Calculated properties

## BPSG with an atomic ratio B:P:Si = 3:2:14 (modeled as Si28B6P4O75), reaction P-O + HBr → P-Br + H-O of one molecule with one P-O bond, at one 1.56 Å bond picked for a low transition state, with the attacked P bonded to 4 O, and the leaving O to 1 B and 1 P at an angle of 110° to the bond, with the molecule beside it, before it reacts
r2SCAN+rVV10 results
remark: the glass is a bond-switching model; other bonds change too; the molecule is no longer intact at the start
partial charge of the attacked phosphorus from Bader analysis: 3.81 e
atoms-in-molecules (AIM) net charge of the leaving oxygen: -1.45 e
q_Bader(Br of the molecule): -0.61 e
Bader charge on the transferred H atom: 0.57 e